compound & symmetry & method & result \\
\hline
Cs2HoLuS4 & P-3m1 & r2SCAN+rVV10 & mh* (ab plane) 0.73 m0; hole mass parallel to the c-axis 18 m0 \\
orthorhombic YBiCr2O8 & F222, orthorhombic & r2SCAN+U & hole effective mass along the a axis 1.7 m0; hole mass parallel to the c-axis 4.2 m0; hole effective mass along the b axis 5.2 m0 \\